DFT results

[r²SCAN] Co7Rh (space group Fm-3m): shear modulus = 101 GPa, Young's modulus = 261 GPa
[r²SCAN] AuLa12Ni6 (space group Im-3): magnetic moment = 0.0 μB/atom
[r²SCAN] La2VN3 (space group Immm): volume = 15 Å³/atom
[r²SCAN] CoNiO2 (space group R-3m): calculated band gap = 0.8 eV